- gas-phase reaction Rh(iPr-amd)(C2H4)2 + NH3 → Rh(NH2)(C2H4)2 + HiPr-amd, iPr-amd: N,N'-diisopropylacetamidinato: r²SCAN-D4//PBE0-D3(BJ) (remark: not checked against measurements; the saddle lies below the separated products; the barrier from the reactants' complex may be much higher) activation enthalpy at 298 K (one step, from separated reactants) -7.3 kJ/mol
- lone nickel atom on a free-standing one-layer 1T-ZrS$_2$ membrane with two S vacancies, one in each face and as near each other as possible, adsorption site, 46-atom periodic sheet: HSE06+rVV10 on r²SCAN+rVV10 geometries (remark: the spin state depends on the k-mesh) highest filled level relative to the vacuum (on the atom's side) -5.30 eV, lowest empty level relative to the vacuum (on the atom's side) -4.99 eV
- Mg-Si co-doped wurtzite GaN with 16.7% Mg and 16.7% Si on the cation sites, (0001) film, equibiaxial strain -2%, one SQS realization (Ga$_{32}$Mg$_8$Si$_8$N$_{48}$), single polarization domain: GGA-PBEsol (remark: not checked against measurements) elastic constant C11 355 GPa, elastic constant C12 151 GPa, elastic constant C13 101 GPa, elastic constant C33 380 GPa, elastic constant C44 83 GPa
- unsupported (100) slab of rutile TiO$_2$ (space group P42/mnm) containing 6 cation layers, clean slab with optimized in-plane lattice vectors, areas as cleaved: r²SCAN+rVV10 (remark: not checked against measurements) surface energy (mean of both faces) 1.14 J/m2, magnitude of the difference between its faces' vacuum levels 0.01 eV
- aqueous cleavage of the Si-Ge bond of Si(OSiH3)2(GeH3)-GeH3 (a cluster model of SiGe under its native oxide) by water, in neat water with 3 additional explicit waters, direct route without adduct formation: PBE0-D3(BJ)/SMD//B3LYP-D4 (remark: this method missed its lab check) Gibbs energy of the reactant complex relative to the separated reactants (25 °C) 24.2 kJ/mol, Gibbs energy of the first transition state relative to the separated reactants (Si-O forms, Si-Ge breaks and H transfer, 25 °C) 76.8 kJ/mol, Gibbs energy of the intermediate relative to the separated reactants (with the bond broken and a new group on the center, 25 °C) 45.7 kJ/mol, Gibbs energy of the product complex relative to the separated reactants (25 °C) -70.2 kJ/mol
- amorphous InGaZnO$_4$ with a low mass density of 4.75 g cm⁻³, O atom (bonded to 2 In and 1 Zn; 3.00 Å from the defect) at an O vacancy holding one H (charge -1; as H on metal; the missing O was bonded to 2 In and 1 Ga; nearest metals Ga at 1.7 Å, In at 1.9 Å, Ga at 3.3 Å, Zn at 3.6 Å and In at 3.7 Å): LAK on r²SCAN geometries (remark: such values missed their lab check; a learned potential made the glass; it may ionize in a larger cell; metals trap two of the electrons, and in HSE06 such forms are almost never as stable as charge +1) quadrupole coupling C_Q of ¹⁷O 5.17 MHz
- formation of RhHClI(PF3)2 from RhCl(PF3)2 and HI by gas-phase oxidative addition: PBE0-D3(BJ) on a saddle from the learned potential OrbMol-v2 (remark: not checked against measurements; DFT didn't confirm this saddle) transition-state electronic energy relative to the separated reactants (singlet path, step 2 of 2) -80.6 kJ/mol
- 6-atom Rh cluster on α-cristobalite SiO$_2$(101) at 4.9 F nm⁻², putative global minimum, unreacted with the surface: GGA-PBEsol (remark: the same calculation in r2SCAN+rVV10 missed its lab check; an atom lies within the surface; rests on an intact structure that is metastable against reacting with the surface) energy to detach one atom as an isolated adatom 3.03 eV
- Langmuir–Hinshelwood step cyclo[C(CHCH)CHCHCHCH](a) + O(a) → cyclo[C(CHC)CHCHCHCH](a) + OH(a) over Mo(110): harmonic transition-state theory on r²SCAN+rVV10//rev-vdW-DF2 (remark: the same calculation in rev-vdW-DF2 missed its lab check on barriers) log10 of the forward rate constant in s⁻¹ (200 °C, per site at unit coverages) -1.0, log10 of the forward rate constant in s⁻¹ (300 °C, per site at unit coverages) 1.4, log10 of the forward rate constant in s⁻¹ (400 °C, per site at unit coverages) 3.2, log10 of the backward rate constant in s⁻¹ (300 °C, per site at unit coverages) 9.0
- TiN(100) (clean surface), SiH2I2 adsorbed on a full inhibitor layer of aniline (bound by aniline → C6H6N* + ½ H2; 4.5 per nm²), 1.78 nm² surface unit cell: r²SCAN+rVV10 shortest distance from the molecule's Si to an inhibitor's H 2.92 Å, height of the precursor's Si above the undisturbed layer's top heavy atom 2.4 Å, net Bader charge of the adsorbed molecule 0.01 e
- (2,4-dimethylpentadienyl)(ethylcyclopentadienyl)ruthenium adsorbed on Si0.5Ge0.5(100)-(2×1), with one H on each dimer atom, molecular adsorption, coverage 0.82 nm⁻²: ωB97M-V//r²SCAN+rVV10 (remark: not checked against measurements; one random arrangement of the alloy) adsorption energy (negative if bound) -0.74 eV
- sapphire (alumina), Ba$_\text{Al}$, defect charge -1, Ba relaxes away from the ideal site: HSE06 distance from Ba to O (the 3 nearest O among the neighbors of Ba and of its starting site) 2.21 Å, stretching force constant between Ba and O (the 3 nearest O among the neighbors of Ba and of its starting site) 15.0 eV/Å², distance from Ba to O (the 4th to 6th nearest O among the neighbors of Ba and of its starting site) 2.57 Å, stretching force constant between Ba and O (the 4th to 6th nearest O among the neighbors of Ba and of its starting site) 3.3 eV/Å²
- gas-phase reaction InMe3(thf) → InMe3 + THF, thf: tetrahydrofuran: PBE0-D3(BJ) (remark: this method missed its lab check) bond dissociation enthalpy at 298 K 51.0 kJ/mol, reaction entropy at 298 K and 1 bar 157 J/(mol K)
- bcc niobium, migration of the Re$_\text{Nb}$–Vac$_\text{Nb}$ pair, path: the lowest for long-range travel: r²SCAN migration barrier 1.91 eV
- GaN in the NaCl (B1) structure containing 45.8% scandium on the metal sites, fully relaxed, single Ga$_{26}$Sc$_{22}$N$_{48}$ SQS: r²SCAN+rVV10 (remark: this method missed its lab check) energy relative to the wurtzite phase 182.2 meV per formula unit
- w-Al$_{0.667}$Mg$_{0.167}$Ti$_{0.167}$N with a 180° domain wall on (11$\bar{2}$0), armchair inversion domain wall, one random 240-site supercell: r²SCAN+rVV10 lattice constant a (of a single domain) 3.184 Å, lattice constant c (of a single domain) 5.008 Å
- amorphous In-Ga-Zn oxide (In:Ga:Zn = 3:2:1), In atom (neighbours O at 2.14, 2.15, 2.15, 2.19, 2.25 and 2.27 Å; nearest metal Zn at 2.97 Å; 2.95 Å from the defect) at interstitial H (charge 0; as H on metal; nearest metals Zn at 1.7 Å, Ga at 2.5 Å, In at 2.8 Å, Ga at 2.9 Å and In at 2.9 Å): LAK on r²SCAN geometries (remark: a learned potential made the glass; this form is never the stable one in HSE06) net s spin on the atom (in its PAW sphere) -0.002 electrons, net p spin on the atom (in its PAW sphere) -0.003 electrons, net d spin on the atom (in its PAW sphere) 0.000 electrons
- the gas-phase dissociation GeH(NH2) → GeH + NH2: PBE0-D3(BJ)//ωB97X-D3(BJ) (remark: not checked against measurements) bond dissociation energy at 0 K 3.69 eV
- SiFN(CH3)2 adsorbed on Si-terminated CoSi2(111): RPBE//rev-vdW-DF2 (remark: the same calculation in rev-vdW-DF2 missed its lab check) formation energy (against CH4(g), NH3(g), SiH4(g), HF(g) and H2(g)) 0.68 eV
- PH$_3$/Ru(0001), clean surface, molecular adsorption, coverage 0.99 nm⁻²: r²SCAN+rVV10 (remark: at best metastable, as a reacted form is lower in r2SCAN+rVV10) shortest bond from adsorbate P to surface Ru 2.28 Å, largest change in P-H bond length on adsorption -0.004 Å
- bare NiSi(010), in the setting Pnma, whose b is the shortest axis, H2 adsorbed, 1.13 nm² cell: r²SCAN+rVV10 (remark: not checked against measurements; the slab has a lower form) molecular adsorption energy (negative if bound) -0.33 eV
- gas-phase reaction Pt(CH3)3Cp → Pt(CH3)Cp + C2H6: transition-state theory on CCSD(T)//PBE0-D3(BJ) with Lindemann falloff (remark: the same calculation in ωB97M-V missed its lab check on main-group rates) log10 of the rate constant in s⁻¹ (300 °C, in 100 Pa of N2) -5.6
- gas-phase dissociation BHEt⁺ → BH⁺ + C2H5: ωB97M-V//ωB97X-D3(BJ) (remark: not checked against measurements) dissociation energy at 0 K 6.42 eV
- substitution step from [Ti(OH)$_4$(H$_2$O)$_2$] + HF to [TiF(OH)$_3$(H$_2$O)$_2$] + H$_2$O in water: LC-ωPBE-D3(BJ)/SMD//B3LYP-D4 with no outer waters (remark: not checked against measurements, and ωB97M-V/SMD's mean absolute error on binding constants is 8.1 log units) log10 of the equilibrium constant at 25 °C 12.0
- the aqueous cleavage of the Si-Si bond of SiH2(OH)-SiH(SiH3)2 (a cluster model of silicon) by HF, 3 further explicit waters, etchant at 1 mol/L, associative path: ωB97M-V/SMD//B3LYP-D4 (remark: this method missed its lab check) gas-phase electronic part of the Gibbs energy barrier at 25 °C 44.1 kJ/mol, continuum solvation part of the Gibbs energy barrier at 25 °C -37.7 kJ/mol, zero-point part of the Gibbs energy barrier at 25 °C 8.2 kJ/mol, thermal enthalpy part of the Gibbs energy barrier at 25 °C -0.2 kJ/mol, entropic (-TΔS) part of the Gibbs energy barrier at 25 °C 50.4 kJ/mol
- NiAs-type PtSb: PBEsol + Boltzmann transport with electron-phonon scattering (remark: the same calculation in r2SCAN missed its lab check on Hall coefficients for a constant mean free path) ordinary weak-field Hall coefficient at 295 K (negative if electron-like) (field along a) -0.782 ×10⁻¹⁰ m³/C, ordinary weak-field Hall coefficient at 295 K (negative if electron-like) (field along c) -1.39 ×10⁻¹⁰ m³/C, ordinary weak-field Hall coefficient at 295 K (negative if electron-like) (averaged over directions) -0.985 ×10⁻¹⁰ m³/C, phonon-limited Hall mobility at 295 K (from the means over directions) 6.0 cm²/(V s)
- wurtzite gallium nitride (space group #186), Si$_\text{Ga}$–Vac$_\text{N}$ center, total magnetic moment 1 μB for q = +3 and 0 μB for q = +2, metastable configuration at q = +2: HSE06 (remark: one charge is never the lowest (negative U); the pair isn't bound at some charges) transition level above valence band (+3/+2) 0.43 eV, transition level below conduction band (+3/+2) 2.79 eV
- SnF$_4$(001), reaction Sn* + 4 F* + Ga(NMe2)3(g) → Sn vacancy + SnF3(NMe2)(g) + GaF(NMe2)2(g) at a top Sn atom (originally bonded to 6 F), surface unit cell of 1.65 nm²: ωB97M-V//r²SCAN+rVV10 (remark: r2SCAN+rVV10 missed its lab check on which materials etch) overall reaction energy per atom removed 3.88 eV
- 2H-molybdenum disulfide, C$_\text{S}$–Vac$_\text{S}$ center, 2H polytype, at the measured lattice, charge 0, atom: S with 3 Mo at 2.38 to 2.42 Å, 3.3 Å from the defect: r²SCAN ΔSCF (remark: such values missed their lab check, which had only other elements) core-level S 2p binding-energy shift (relative to the perfect crystal) 0.03 eV, initial-state part of the S 2p shift (relative to the perfect crystal) 0.05 eV, final-state (screening) part of the S 2p shift (relative to the perfect crystal) -0.02 eV
- polar orthorhombic HfO$_2$ containing Zr on 75% of the cation sites in a planar arrangement, adjacent cation planes normal to the b axis being filled in turn, zero stress, Zr$_{24}$Hf$_8$O$_{64}$ supercell, single domain, axis 1 ∥ long axis, axis 3 ∥ P (fluorite reference): r²SCAN+rVV10 (remark: not checked against measurements) elastic constant C44 90 GPa, elastic constant C55 93 GPa, elastic constant C66 131 GPa
- rutile TiO2 with 2 Y for Ti and 1 O vacancy in 8 formula units, lowest arrangement found, (001) film at 0% biaxial strain, space group Imm2: r²SCAN+rVV10 (remark: not checked against measurements) effective coordination number of Y 5.9, largest displacement of Y from its ideal site 0.16 Å, largest displacement of O from its ideal site 0.26 Å
- gas-phase reaction ZrBr → Zr + Br: a collision-limit estimate on ωB97M-V//PBE0-D3(BJ) (remark: not checked against measurements; spin-orbit coupling is treated only roughly; a ground state's spin is unsure) log10 of an upper bound on the high-pressure rate constant in s⁻¹ (200 °C) -27.5, log10 of an upper bound on the high-pressure rate constant in s⁻¹ (300 °C) -20.2, log10 of an upper bound on the high-pressure rate constant in s⁻¹ (400 °C) -15.0